First-principles data

When the (110) ordered Ge₀.₅Si₀.₅O₂ surface in C222₁ (10.2 Å film) is calculated with PBE, the surface energy is 1.0 J/m2. We ran PBE on GaAlNP in R3m (remark: without LO-TO splitting) and found that its top optical phonon is 654 cm-1. When the B_{C} defect (next to 2 Hf and 4 Ta) in HfTa₃C₄ (hafnium tantalum carbide) in Pm-3m (1 in 16) is calculated with r²SCAN (remark: doubtful), the substitution energy is 0.3 eV. When the (100) surface plane of CoZrP₂ (cobalt zirconium phosphide) in P4/nmm (7.2 Å film) is calculated with PBE, the density of states within about 0.2 eV of the Fermi level is 0.746 states/eV per atom. When Hf3VSi4Ge4 in C222 is calculated with PBEsol, the energy of formation is -0.5 eV/atom. When Li₂Al₂Si₃GeO₁₂ in P1 is calculated with PBE, the volume is 10 Å³/atom. We ran r²SCAN on the neutral V_{N} defect (site 8 of 8) in SnGe₂Si₃N₈ in Pm (28-atom cell) (remark: doubtful) and found that its net spin moment of the cell is 0.500 μB and its largest spin moment on one atom is 0.057 μB. We ran LDA on InGa₂Al₃P₆ (indium gallium aluminum phosphide) in Cm and found that its hole mass (harmonic mean over directions) is 0.330 m_e. When B₂SbP in P-4m2 is calculated with PBE (remark: doubtful: it includes the strain energy of another functional's geometry), the energy of mixing from BP and BSb in the F-43m structure is 136.4 meV/atom. When a neutral Sb vacancy (site 1 of 2) in SbNiO3 in R3 (40-atom cell, from the pure elements) is calculated with RPBE (remark: doubtful: it includes the strain energy of another functional's geometry), the defect formation energy is 1.6 eV. We ran HSE06@PBE on a sheet of YBiSSe2 in R3m (2 layers) and found that its calculated smallest direct gap is 1.336 eV. When the neutral Hᵢ defect in CaPbTe₂ (calcium lead telluride) in P4/mmm (32-atom cell) is calculated with PBE, the largest shift of a host atom is 0.397 Å. We ran SCAN on MgGeN2 in P3m1 (remark: doubtful) and found that its hole mass (harmonic mean over directions) is 0.546 m_e. When the (11-20) surface plane of ScAuSi (scandium gold silicide) in P-6m2 (8.4 Å film) is calculated with PBEsol, the surface energy is 1.7 J/m2. When the (311) CaF2-type PtAl₂ surface (10.7 Å film) is calculated with PBEsol, the work function is 4.4 eV. When a sheet of Bi2InSbTe6 in Pm (2 layers) is calculated with PBE+D3(BJ) (remark: doubtful), the electron affinity is 4.8 eV. We ran HSE03 on a 2D sheet of ScNbP₂Br₂ in Pm (2 layers) (remark: doubtful) and found that its ionization energy is 6.0 eV. We ran PBEsol on the Ti_{Al} defect (site 3 of 4) in Al₄BAs₅ in Cm (1 in 12) (remark: doubtful: the moment doesn't fit the electron count, so bands are partly filled on this k-mesh) and found that its calculated widest gap near the Fermi level is 0.478 eV and its calculated gap between filled and empty levels is 0.000 eV. When the C_{As} defect in GaAlNAs in P3m1 (11.1% C) is calculated with PBEsol, the lattice constant a is 3.511 Å, the lattice constant c is 5.912 Å, the mean distance from the doped site to its 4 nearest neighbours is 1.958 Å and the change in volume per atom is -4.290 %. We ran r2SCAN+SOC on the neutral Nb_{Ta} defect in ordered Ta₀.₅Nb₀.₅S₂ in P-6m2 (24-atom cell, from the pure elements) (remark: doubtful: it includes the strain energy of another functional's geometry) and found that its defect formation energy is -0.2 eV. When neutral antisite vanadium on the W sublattice in W₂TiVO₈ (tungsten titanium vanadium oxide) in Immm (36-atom cell) is calculated with PBE (remark: not the ground state), the mean outward shift of the defect site's first shell of neighbours is 0.011 Å and the largest shift of a host atom is 0.102 Å. We ran MACE-MPA-0 (machine-learned potential) on AlInGa₆N₈ (aluminum indium gallium nitride) in P1 and found that its energy of mixing from InGa3N4 and AlGa3N4 in the Cm structure is -0.437 meV/atom. We ran PBEsol on the (10-10) surface of Ni2P in P-62m (5.0 Å film) and found that its density of states within about 0.2 eV of the Fermi level is 0.563 states/eV per atom. When the Ga_{Al} defect (6-fold site) in Pt₂Al₃ intermetallic in P-3m1 (1 in 18) is calculated with PBE, the density of states within about 0.4 eV of the Fermi level is 0.196 states/eV per atom.